dried amorphous SiO2, with strained, exposed Si and 1.4 free OH per nm², C atom (in C7H6O; bonded to H and 2 C; one of 5 alike) of reacted benzaldehyde (inserted into a surface Si-O bond), coverage 0.69 per nm² by HSE06 ΔSCF on r2SCAN+rVV10 geometries (remark: its lab check passed, but had no case like this; one small patch, and a learned potential made the glass; the surface is metastable, as it has a lower form; other products may be lower) => C 1s core-electron binding energy (CEBE) from the adsorbate-free substrate's vacuum level on a scale anchored to one measured line 289.80 eV